- amorphous Al0.5La0.5O1.29N0.14 on GaN: r2SCAN with hybrid band edges (remark: a learned potential made the glass; this method failed a lab check: barrier for electrons) conduction band offset (Al0.5La0.5O1.29N0.14 relative to GaN) 2.15 eV